With LAK on r²SCAN geometries, we obtain for an O atom (bonded to 1 In, 1 Ga and 1 Zn at 1.84 to 2.06 Å) in a-InGaZnO4 at a low density of 5.53 g/cm³ (pristine, quenched model 1) (remark: such values missed their lab check; a learned potential made the glass; the sign means little, as η is near 1) a nuclear quadrupole coupling constant C_Q of ¹⁷O of -4.77 MHz.